compound	space group	system	functional	result
Sc4CoPd2Zn	R-3m	(10-10) surface, 4.0 Å film	mBEEF	work function 3.15 eV
Ca$_{2}$Cu$_{2}$Ga (1 0 0)	#71	4.2 Å film	r²SCAN	electronic density of states near the Fermi level (within about 0.2 eV) 0.604 states/eV per atom
V$_{4}$Ru$_{4}$Ni$_{5}$ (1 0 0)	#87	13.8 Å film	r²SCAN	theoretical bandgap 0.00 eV
Ti$_{2}$TaGe$_{6}$	#21	-	GGA-PBEsol	bulk modulus B$_{0}$ 142 GPa